Task: estimate the PET-OMat-S (machine-learned potential) result for 8H-silicon carbide (space group No. 186) (P63mc (form 1) before relaxation).
Answer: energy relative to zinc blende 2.24 meV atom⁻¹